| Formula | Space group | System | Theory | Remark | Result |
|---|---|---|---|---|---|
| hanawaltite (Hg7O3Cl2) | - | biaxial ε∥ = -1%, (001) plane | r2SCAN | without LO-TO splitting | highest phonon wavenumber at q = 0 (without LO–TO splitting) 569 cm-1 |
| ZrTiGe | P-62m | at 5 GPa | r2SCAN | - | calculated band gap 0.00 eV |
| Sn3NiRu2 | Cmmm, no. 65 | - | r2SCAN | - | B0 148 GPa |
| Ni2WTiSi2 | P21/m, no. 11 | - | r2SCAN | - | smallest first-neighbour distance of tungsten 2.557 Å; largest W–ligand distance in the first coordination shell 3.233 Å |
| Hf2Zr2Al3 | P6/mmm | - | N12-SX | - | calculated band gap 0.00 eV |
| Co5Zr | F-43m, no. 216 | -1.2% [111] uniaxial strain | PBEsol+DMFT | - | maximum PM-phase persistent d-shell moment 1.405 Bohr magnetons; instantaneous d-shell moment (maximum over sites) 1.779 Bohr magnetons |
| Zn2Mg | C2/c, no. 15 | biaxial ε∥ = +1.5%, (001) plane | WC | - | electronic density of states near the Fermi level (within about 0.2 eV) 0.253 states/eV per atom |
| GaIn6As7 | R3, no. 146 | constrained to the In6GaP7 lattice | HISS | - | calculated band gap 1.60 eV |
| C11H8BrN3O | P-1, no. 2 | P = 4 GPa | r2SCAN+rVV10 | - | calculated band gap 2.15 eV |
| Pb2HfTiO6 | Fm-3m | - | r2SCAN | - | formation energy per atom -2.70 eV/atom |
| AlAgPtRu | F-43m, no. 216 | - | HSEsol | doubtful | cell volume per atom 14.9 A^3/atom |
| NiCaO2 | P4/mmm, no. 123 | - | r2SCAN | doubtful | average Fermi velocity 2.431 10⁵ m/s; largest atomic spin magnetic moment 0.514 Bohr magnetons |
| ZnPt2Fe | Pmmm, no. 47 | up-up-down spin configuration | HSE06 | - | electronic density of states near the Fermi level (within about 0.4 eV) 0.261 states/eV per atom; spin polarization near EF -16.28 %; largest atomic spin magnetic moment 3.602 Bohr magnetons; total energy with respect to the ferromagnetically initialised state 103.5 meV per Fe atom |
| Pb3SrPo4 | Pm-3m, no. 221 | - | PBEsol | - | reciprocal of the direction-averaged inverse hole effective mass 0.144 m_0; G_VRH 22.41 GPa; Young's modulus E in the Hill approximation 56.50 GPa; elastic stiffness c11 109.8 GPa; elastic stiffness c12 4.16 GPa |
| Zn2Ag3F7 | I4/mmm, no. 139 | - | r2SCAN | - | cell volume per atom 13.3 A^3/atom |
| Eu2H3F | P-3m1 | - | PBEsol | - | electronic density of states near the Fermi level (within about 0.2 eV) 0.131 states/eV per atom; spin polarization near EF 99.66 %; G_VRH 28.58 GPa; Young's modulus E in the Hill approximation 73.74 GPa; elastic stiffness c11 110.8 GPa; elastic stiffness c12 57.59 GPa |